Computed values

[r2SCAN meta-GGA] Pd12AlSn3 in P4/mmm, no. 123, tin-119 Mössbauer spectra: mean IS (vs. CaSnO3 or SnO2) = 1.70 mm/s
[r2SCAN meta-GGA] Cs3NaSn4 in Cmcm, 119Sn Mössbauer spectrum: mean IS (vs. CaSnO3 or SnO2) = 2.33 mm/s
[r2SCAN meta-GGA] La2InSn9 in P4/mmm, 119Sn Mössbauer spectrum: mean IS (vs. CaSnO3 or SnO2) = 2.62 mm/s
[r2SCAN meta-GGA] Mg3In2Sn4 in C2/m, 119Sn Mössbauer spectrum: mean IS (vs. CaSnO3 or SnO2) = 2.61 mm/s
[r2SCAN meta-GGA] La2PtSn2 in C2/m, no. 12, tin-119 Mössbauer spectra: mean IS (vs. CaSnO3 or SnO2) = 1.87 mm/s
[r2SCAN meta-GGA] IrPdSn2 in Pmc21, 119Sn Mössbauer spectrum: mean IS (vs. CaSnO3 or SnO2) = 1.73 mm/s
[r2SCAN meta-GGA] In2Sn4Bi in Cmmm, no. 65, tin-119 Mössbauer spectra: mean IS (vs. CaSnO3 or SnO2) = 2.87 mm/s
[r2SCAN meta-GGA] BaAuSn3 in I4mm, no. 107, tin-119 Mössbauer spectra: mean IS (vs. CaSnO3 or SnO2) = 2.26 mm/s